Calculated properties

formula; space group; case; functional; remark; isotropic ⁶⁹Ga hyperfine coupling a [MHz]; axial ⁶⁹Ga hyperfine coupling b (A∥ = a + 2b) [MHz]
wurtzite GaN; P63mc; F on N's site next to Mn on Ga's site, charge +1, spin 5/2, about Cs symmetry, nucleus: Ga with 4 N at 1.91 to 1.97 Å, 3.2 Å from the atom with the most spin, mean of 2 alike; r2SCAN on HSE06 geometries; "the isotropic part lacks core polarization; in a test radical the isotropic part was over 25% off the all-electron value"; 12.8; 0.77